With HSE06 on r2SCAN+rVV10 geometries, we obtain for t-phase (P42/nmc) HfO2 with 12.5% Ce substitution on the cation sublattice in a clustered, adjacent-site configuration (Hf28Ce4O64 supercell, zero stress) (remark: the same calculation in r2SCAN+rVV10 missed its lab check; the tetragonal cell is distorted, and is tetragonal only on average) an energy difference from the polar Pca2_1 phase, E − E(Pca2_1) of 48.7 meV per formula unit.

With DFT (PBEsol), we obtain for orthorhombic Pbca (antipolar) HfO2 doped with Al at a 6.25% cation-site fraction and O-deficient through 1.56% compensating and 1.56% uncompensated O-site vacancies (σ = 0, single SQS configuration, Hf30Al2O62) (remark: not checked against measurements) an energy difference from the polar Pca2_1 phase, E − E(Pca2_1) of 12.2 meV per formula unit.

Calculations on Sc:Hf0.5Zr0.5O2, monoclinic P21/c, with Sc on 6.25% of cation sites, compensating V_O on 1.56% and uncompensated V_O on 3.12% of O sites (σ = 0, single SQS configuration, Hf15Zr15Sc2O61) with r2SCAN meta-GGA (remark: not checked against measurements) yield an energy difference from the polar Pca2_1 phase, E − E(Pca2_1) of -40.9 meV per formula unit.

With r2SCAN+rVV10, we obtain for orthorhombic antipolar Hf0.5Zr0.5O2 (space group No. 61, Pbca) containing calcium on 6.25% and tungsten on 6.25% of its cation sites (σ = 0, single SQS configuration, Hf14Zr14Ca2W2O64) (remark: not checked against measurements) an energy difference from the polar Pca2_1 phase, E − E(Pca2_1) of -15.3 meV per formula unit.

Calculations on Hf0.5Zr0.5O2 with the monoclinic P21/c structure, Pb acceptors on 9.38% of the cation sublattice, O-site vacancies (4.69%) providing charge compensation (σ = 0, single SQS configuration, Zr15Hf14Pb3O61) with DFT (PBEsol) (remark: not checked against measurements) yield an energy difference from the polar Pca2_1 phase, E − E(Pca2_1) of -14.8 meV per formula unit.

With r2SCAN meta-GGA, we obtain for antipolar orthorhombic (Pbca) HfO2 with Ti on 3.12% of the cation sites (stress-free, one quasi-random Hf31TiO64 cell) (remark: not checked against measurements) an energy difference from the polar Pca2_1 phase, E − E(Pca2_1) of -14.7 meV per formula unit.

With DFT (PBEsol), we obtain for tetragonal (P42/nmc) Hf0.5Zr0.5O2 with C on 6.25% of the cation sites (stress-free, one quasi-random Hf15Zr15C2O64 cell) (remark: the same calculation in r2SCAN+rVV10 missed its lab check; the tetragonal cell is distorted, and is tetragonal only on average) an energy difference from the polar Pca2_1 phase, E − E(Pca2_1) of 15.0 meV per formula unit.

Calculations on monoclinic (P21/c) HfO2 with Y on 3.12% of the cation sites and F on 1.56% of the anion sites (stress-free, one quasi-random Hf31YO63F cell) with DFT-LDA (remark: not checked against measurements) yield an energy difference from the polar Pca2_1 phase, E − E(Pca2_1) of -46.1 meV per formula unit.

With r2SCAN meta-GGA, we obtain for HfO2:Y,Nb (3.12 and 3.12 cat%, respectively) in the monoclinic P21/c phase (σ = 0, single SQS configuration, Hf30YNbO64) (remark: not checked against measurements) an energy difference from the polar Pca2_1 phase, E − E(Pca2_1) of -57.5 meV per formula unit.

Calculations on Ce:ZrO2 in the antipolar Pbca phase, 25 cation% Ce (σ = 0, single SQS configuration, Zr24Ce8O64) with r2SCAN meta-GGA (remark: not checked against measurements; the polar phase is strongly distorted) yield an energy difference from the polar Pca2_1 phase, E − E(Pca2_1) of 6.1 meV per formula unit.

Calculations on Y:HfO2 in the antipolar Pbca phase, 18.8 cation% Y, with compensating V_O on 4.69% of O sites (σ = 0, single SQS configuration, Hf26Y6O61) with r2SCAN+rVV10 (remark: not checked against measurements; the polar phase is strongly distorted; a more distorted form of the stress-free antipolar phase is lower) yield an energy difference from the polar Pca2_1 phase, E − E(Pca2_1) of 2.5 meV per formula unit.

With DFT (PBEsol), we obtain for antipolar orthorhombic (Pbca) ZrO2 with Y on 12.5% of the cation sites and F on 6.25% of the anion sites (stress-free, one quasi-random Zr28Y4O60F4 cell) (remark: not checked against measurements) an energy difference from the polar Pca2_1 phase, E − E(Pca2_1) of -8.8 meV per formula unit.